Computed values

Compound, Space group, System, Functional, Fe–P nearest-neighbour bond length for charge +1 [Å], off-centre displacement of the Fe atom at charge +1 [Å], Fe–P nearest-neighbour bond length for charge 0 [Å], off-centre displacement of the Fe atom at charge 0 [Å], Fe–P nearest-neighbour bond length for charge -1 [Å], off-centre displacement of the Fe atom at charge -1 [Å]
Al3InP4, P-43m, "Fe substitutional on Al (Fe(Al)), an ordered alloy", r2SCAN, 2.31, 0.00, 2.36, 0.00, 2.36, 0.00